Computed values

When monoclinic ordered In0.5Al0.5Cl3 (C2) is calculated with DFT (LDA) (remark: doubtful), the hole mass (harmonic mean over directions) is 2.276 m_e.
We ran mTASK on Ba2TlNbO6 (I4/m) and found that its mean electron mass is 0.30 m_e.
We ran PBEsol+D3(BJ) on rhombohedral C6H12N3OP (R3m) (pressurized to 8 GPa) and found that its mean electron mass is 0.90 m_e.
We ran DFT-PBEsol on rhombohedral Hf2V3Cu (R-3m) (remark: doubtful: two programs disagree under PBEsol) and found that its refractive index at 589 nm is 2.484, its extinction coefficient at 589 nm is 3.553 and its extinction coefficient at 193 nm is 2.007.
When tetragonal Pb2NaCuS2F2 (P-4m2) is calculated with hybrid DFT (HSE06), the mean electron mass is 0.41 m_e.
When orthorhombic CsNaMgPb (Ama2) (ε_[001] = -1.5%, uniaxial) is calculated with r2SCAN+rVV10 (remark: doubtful: the average over energy may be far from the value at the Fermi level itself, and can even change the other way), the density of states within about 0.2 eV of the Fermi level is 0.287 states/eV per atom.
When kesterite Cu2ZnSnSe4 (I-4) (ε_biax = +2.25% in the (110) plane) is calculated with PET-OMat-S+D3(BJ) (machine-learned potential), the energy relative to the unstrained cell is 7.708 meV/atom and the mean in-plane stress, positive in tension is 2.373 GPa.
In experiments on CdGeAs2 (I-42d), the density is 5.6 g/cm³ (chalcopyrite, pycnometric) and a = 5.943, c = 11.217 Å (chalcopyrite, 298 K). We ran DFT (r2SCAN) on chalcopyrite CdGeAs2 (I-42d) and found that its density is 5.492 g/cm³, its mean distance to the nearest neighbour is 2.498 Å, its lattice constant a is 5.985 Å, its lattice constant c is 11.31 Å and its mean distance from the As site to its 4 nearest neighbours is 2.548 Å.
As measured, GaAs0.2Sb0.8 (alloy, F-43m) has a band gap of 0.68 eV (polycrystal, 300 K, optical). We ran GW (G0W0 from r2SCAN) on Ga5AsSb4 (I-4) and found that its computed band gap is 0.97 eV.
We ran DFT-PBEsol on CaBi2ZrO6 (R3) and found that its computed smallest direct gap is 3.228 eV.
We ran r2SCAN+rVV10 on trigonal TiZrPtS6 (P3m1) (pressurized to 1 GPa) and found that its computed smallest direct gap is 0.390 eV.
We ran DFT-PBEsol on monoclinic Hf2Mo (C2/m) and found that its energy of formation is -0.05 eV/atom.
When cubic TiTaNbCo (F-43m) (at the lattice parameters of TiTaMoCo) is calculated with r2SCAN+SOC, the density of states within about 0.2 eV of the Fermi level is 0.876 states/eV per atom, the largest spin moment on one atom is 0.578 μB and the largest orbital moment on one atom, in size is 0.043 μB.
When D019 MoCo3 (+1% biaxial strain in (0001), no Poisson relaxation) is calculated with DFT-PBEsol, the net moment is 0.20 μB/atom.
We ran DFT-PBEsol on CaF2-type PtAl2 (ε_[111] = -1%, uniaxial) and found that its density of states within about 0.2 eV of the Fermi level is 0.391 states/eV per atom, its mean Fermi velocity is 9.977 10⁵ m/s, its energy relative to the unstrained cell is 0.802 meV/atom and its uniaxial stress, positive in tension is -1.390 GPa.
We ran r2SCAN+D3(BJ) on CClSb (I4mm) and found that its energy of formation is 1.11 eV/atom.
We ran DFT (r2SCAN) on orthorhombic Ir7Pt (Fmm2) and found that its lattice constant a is 5.470 Å, its lattice constant b is 8.943 Å, its lattice constant c is 9.475 Å, its density is 22.08 g/cm³, its mean distance to the nearest neighbour is 2.715 Å and its shortest distance from Pt to its first shell of neighbours is 2.732 Å.
We ran DFT-PBEsol on CsCl-type RhFe and found that its elastic Debye temperature is 414.0 K.
When orthorhombic W4N3 (Cmmm) is calculated with DFT (r2SCAN), the volume is 11.1 Å³/atom.
We ran DFT (r2SCAN) on Fr4Mg2TeSe3 (Cm) and found that its hole mass (harmonic mean over directions) is 1.413 m_e.
When monoclinic ordered PbSe0.5Te0.5 (Cm) is calculated with rev-vdW-DF2, the energy of formation is -0.42 eV/atom.
We ran DFT (LDA) on cubic Ni8N (Fm-3m) (ε_[001] = +1.5%, uniaxial) and found that its density of states within about 0.2 eV of the Fermi level is 1.427 states/eV per atom, its spin polarisation near the Fermi level is -36.94 % and its largest spin moment on one atom is 0.568 μB.
We ran RS-DDH on monoclinic PtTe2O8 (C2/m) and found that its computed band gap is 3.11 eV.
We ran DFT-PBEsol on SrNiO3 (P63mc) (-1.5% biaxial strain in the (11-20) plane) (remark: doubtful) and found that its hole mass (harmonic mean over directions) is 3.667 m_e.